Compound  Symmetry  System  Functional  Remark  Result
SnGeTe₂  Fdd2  (100) surface, film 19.4 angstroms in thickness  SCAN  doubtful: it includes the strain energy of another functional's geometry  surface energy 0.37 J/m2
AlV₈Ge₂  C2/m  (001) surface, film 16.8 angstroms in thickness  DFT-HSE06  -  calculated band gap 0.00 eV
Zr4InSiC2  P-6m2  -  DFT-HSE06  -  calculated band gap 0.00 eV
Mg₄Ca₅Sr  P4/mmm  (110) surface, film 8.4 angstroms in thickness  DFT-r2SCAN  -  work function 2.98 eV